## Sc8BiSbTe6 (No. 42)
AM05 results
near-Fermi-level density of states (DOS, window half-width ≈ 0.4 eV): 0.667 states/eV per atom

## MgPt2Al (I4/mmm)
r²SCAN results
near-Fermi-level density of states (DOS, window half-width ≈ 0.4 eV): 0.276 states/eV per atom

## Ca2Ir2InSn3 (No. 8), (010) facet, t_film = 4.3 Å
PET-OMat-S (machine-learned potential) results
surface energy γ: 0.82 J/m²

## 9R-BaRuO3 (No. 166), strontium-on-barium substitution (SrBa) (site 2 of 2), 1/6 substitution
AM05 results
near-Fermi-level density of states (DOS, window half-width ≈ 0.4 eV): 0.601 states/eV per atom

## Pb2SSe (No. 141), (110) facet, t_film = 8.5 Å
r²SCAN results
electron affinity: 3.26 eV

## Ge5Si2C9 (No. 1), tin-on-germanium substitution (SnGe) (site 2 of 5), 1/15 substitution
HSE06 results
near-Fermi-level density of states (DOS, window half-width ≈ 0.4 eV): 0.113 states/eV per atom

## Sc3Ru2Ga (No. 123)
LDA results
near-Fermi-level density of states (DOS, window half-width ≈ 0.4 eV): 0.512 states/eV per atom

## CsAgCdTe2 (No. 119), aluminum-on-cadmium substitution (AlCd), 1/5 substitution
HSE06 results
calculated maximum bandgap in the neighbourhood of the Fermi energy: 1.674 eV
calculated energy gap between occupied and unoccupied states: 0.000 eV

## AgZnVO4 (No. 82), (100) facet, t_film = 10.1 Å
r²SCAN results
electron affinity: 4.69 eV

## TaGaOCl4, 2D sheet
LDA results
electron affinity: 5.32 eV

## La6AsP2Te3 (P-1), neutral P interstitial, 36-atom cell
PBEsol results
near-Fermi-level density of states (DOS, window half-width ≈ 0.4 eV): 0.411 states/eV per atom

## A15 Nb3Ir
TM results
near-Fermi-level density of states (DOS, window half-width ≈ 0.4 eV): 0.755 states/eV per atom